{"compound": "4H-silicon carbide", "system": "complex of a Si vacancy and a P dopant on a Si site, h and k Si sites, moment 3 μB for q = 0 and 2 μB for q = -1, metastable structure for q = 0", "method": "HSE06 + one-dimensional multiphonon theory", "remark": "from an extrapolated curve; other routes probably dominate; such values missed their lab check badly, and real capture can be far faster", "direct non-radiative multiphonon capture cross-section for electrons at 300 K, defect initially in charge state 0 [cm²]": 1.3e-21, "direct non-radiative multiphonon capture cross-section for electrons at 150 K, defect initially in charge state 0 [cm²]": 1.1e-21, "direct non-radiative multiphonon capture cross-section for electrons at 450 K, defect initially in charge state 0 [cm²]": 2.5e-21, "direct multiphonon electron capture coefficient at 300 K for the defect in charge state 0 [cm³/s]": 2.6e-14, "activation energy of the electron capture cross-section near 300 K, charge state 0 [eV]": 0.03}